## W₂Ag(001) surface (Fmmm, orthorhombic), film 13.9 angstroms in thickness
WC results
density of electronic states g(E) within roughly 0.2 eV on either side of the Fermi level: 0.850 states/eV per atom

## ThIrGa (P31m), Ag substituting for Ir (next to 3 Ga and 6 Th), 1 in 9
LDA results
remark: doubtful: it includes the strain energy of another functional's geometry
substitution energy E_sub: 1.65 eV

## Al₃In (R3̄m, rhombohedral), Sn_In, doped at 1 in 9, biaxially strained by -1.5% in the (111) plane
GGA-PBE results
cell length a: 5.923 Å
c-axis lattice parameter: 7.602 Å
⟨d_NN⟩ (dopant site, 12-fold coordination): 3.022 Å
lattice volume change on a per-atom basis: 0.117 %

## ZrTiN2 (R-3m), Pb substituting for Ti, 1 in 7
GGA-PBEsol results
substitution energy E_sub: 7.98 eV

## ZrMoN₂ (P6̄m2, hexagonal)
SevenNet-0 (machine-learned potential) results
c11: 239.0 GPa
c12: 278.8 GPa
c13: 169.9 GPa
c33: 551.0 GPa
c44: 30.56 GPa

## SnGe (R3̄m, rhombohedral)
MACE-MPA-0 (machine-learned potential) results
E_f: 0.04 eV per atom

## ZnSiCS(112̄0) surface (R3m, rhombohedral), film 4.9 angstroms in thickness
PBEsol+D3(BJ) results
remark: doubtful: it includes the strain energy of another functional's geometry
surface energy σ: 1.74 J m⁻²

## PbHfSi₃O₉ (P6̄c2, hexagonal)
r²SCAN results
conduction-band effective mass: 1.56 mₑ

## Zn₂SiGeP₄ (I4̄, tetragonal)
optB86b-vdW+U results
directionally averaged hole effective mass (harmonic mean): 0.272 mₑ

## Zn₃CdO₄ (Pm3̄m, cubic)
MACE-MPA-0 (machine-learned potential) results
volume per atom: 11.2 Å^3/atom

## Sn₂AsPCl₂ (Pm, monoclinic)
r²SCAN+D3(BJ) results
volume per atom: 29.5 Å^3/atom

## TiCu(112̄0) surface (P6̄m2, hexagonal), film 7.9 angstroms in thickness
MACE-MPA-0 (machine-learned potential) results
surface energy σ: 1.50 J m⁻²

## AlIn3GaP3As2 (Pm)
GGA-PBEsol results
remark: doubtful: the gap is so narrow that the bands may be inverted
conduction-band effective mass: 0.05 mₑ

## orthorhombic Mo₂NiB₂(010) surface, film 6.7 angstroms in thickness
GGA-PBE results
density of electronic states g(E) within roughly 0.2 eV on either side of the Fermi level: 0.460 states/eV per atom

## W₄Se₇Te (P3m1, trigonal), V_W[0] (site 2 of 4), 36-site supercell
PBE+D3(BJ) results
total magnetization of the cell: 0.044 Bohr magnetons
highest spin magnetic moment among all atomic sites: 0.005 Bohr magnetons

## RhIrO₄ (Cmmm, orthorhombic)
r²SCAN results
density of electronic states g(E) within roughly 0.2 eV on either side of the Fermi level: 0.530 states/eV per atom

## PtTe2 (P-3m1)
GGA-PBE results
density of electronic states g(E) within roughly 0.4 eV on either side of the Fermi level: 0.386 states/eV per atom

## TaSi₄C₅ (R3m, rhombohedral), N_C (site 3 of 5), substitution level 1/20
GGA-PBEsol results
remark: doubtful: the average over energy may be far from the value at the Fermi level itself, and can even change the other way
density of electronic states g(E) within roughly 0.4 eV on either side of the Fermi level: 0.254 states/eV per atom

## TaMoC₂ (P6̄m2, hexagonal)
LDA results
bulk modulus B: 352 GPa

## LiCuCl2 (P3m1), (11-20) surface, 7.8 Å film
PET-OMAD-S (machine-learned potential) results
surface energy σ: 0.15 J m⁻²

## Ga2AlAsSb2 (P3m1)
GGA-PBE results
lowest optical phonon frequency at Γ (imaginary shown as negative): 42.69 cm^-1

## Pb₂SnSe₃(100) surface (Immm, orthorhombic), film 6.4 angstroms in thickness
GGA-PBEsol results
surface energy σ: 0.55 J m⁻²

## W3MoS2Se6 (P3m1)
PBE+D3(BJ) results
cell length a: 3.247 Å
c-axis lattice parameter: 25.23 Å

## Mg4Sn3SiN8 (P3m1)
PET-OMAD-S+D3(BJ) (machine-learned potential) results
c44: 42.33 GPa
maximum zone-centre phonon frequency ω_max of the modelled cell: 936.8 cm^-1
energy of mixing ΔE_mix (reference states: MgSiN₂ and MgSnN₂, both in space group P3m1): -6.835 meV atom⁻¹
isotropic Poisson ratio (VRH): 0.327
longitudinal sound velocity v_l (polycrystalline): 6.527 km/s
transverse acoustic velocity v_T in polycrystalline form: 3.308 km/s

## ZnSnAsP(010) surface (Cc, monoclinic), film 4.1 angstroms in thickness
HSE06@PBE results
E_vac − E_VBM: 5.64 eV

## cubic BaCl₂, Na_Ba, substitution level 1/8
GGA-PBEsol results
remark: doubtful
total magnetization of the cell: 0.325 Bohr magnetons
highest spin magnetic moment among all atomic sites: 0.014 Bohr magnetons

## Na₂ReI₄Br₂, 2D sheet
GGA-PBE results
E_vac − E_VBM: 6.03 eV

## SrTaNO₂(010) surface (Pmc2₁, orthorhombic), film 17.2 angstroms in thickness
r²SCAN results
E_vac − E_VBM: 5.71 eV

## TlGaSeTe (R3m, rhombohedral)
PBEsol+D3(BJ) results
calculated HOMO-LUMO gap: 0.099 eV

## rutile TiO₂(100) surface (P4₂/mnm, tetragonal), film 7.0 angstroms in thickness
WC results
CBM depth below vacuum: 5.58 eV
experimental value: TiO2 (rutile, P42/mnm): electron affinity 3.9 eV (approximate)

## MgZnO₂(100) surface (Pmn2₁, orthorhombic), film 6.5 angstroms in thickness
PW91 results
remark: doubtful: it includes the strain energy of another functional's geometry
surface energy σ: 1.30 J m⁻²

## ScAlN₂(110) surface (P4/mmm, tetragonal), film 10.7 angstroms in thickness
r²SCAN results
calculated E_g^dir: 1.737 eV